Calculated properties

We ran r2SCAN on FeNiAu [Imm2] and found that its D(EF) is 0.52 per eV per atom.
We ran r2SCAN on Ni7Ti3 [C2/m] and found that its D(EF) is 0.55 per eV per atom.
When Na2LiFeN2 [Ibam] is calculated with r2SCAN+rVV10, the D(EF) is 0.31 per eV per atom.
We ran r2SCAN on Zn5Ni5Ca2 [Pmmm] and found that its D(EF) is 0.45 per eV per atom.
When InNi4Sr2Sb3 [P-4m2] is calculated with r2SCAN, the D(EF) is 0.57 per eV per atom.
When Sn4IrRhCa2 [Amm2] is calculated with r2SCAN, the D(EF) is 0.34 per eV per atom.
We ran r2SCAN on In2MgSr2 [C2/m] and found that its D(EF) is 0.81 per eV per atom.
We ran r2SCAN on Zr2Rh6B [Fm-3m] and found that its D(EF) is 0.66 per eV per atom.
When PdTe4 [Pmna] is calculated with r2SCAN+rVV10, the D(EF) is 0.38 per eV per atom.
When AlNi4Sc2Si3 [P-4m2] is calculated with r2SCAN, the D(EF) is 0.56 per eV per atom.
We ran r2SCAN on Fe4YSb12 [Im-3] and found that its D(EF) is 0.22 per eV per atom.
When Al3AgLa2 [P63/mmc] is calculated with r2SCAN, the D(EF) is 0.52 per eV per atom.